DFT results

| Compound | System | Theory | Remark | Mean ICOHP of the intact back bonds to O before the modification (surface Zn bonded to 1 Br of the added atoms) [eV] | Mean ICOHP of the intact back bonds to O after the modification (surface Zn bonded to 1 Br of the added atoms) [eV] |
|---|---|---|---|---|---|
| HBr-treated amorphous InGaZnO4 (bare before treatment, 6.0 HBr/nm² adsorbed) | surface unit cell of 1.16 nm² | r2SCAN+rVV10 | a rebuilt layer, which a real surface needn't reach; from a provisional projection; one patch of a glass that a learned potential made | -1.80 | -1.83 |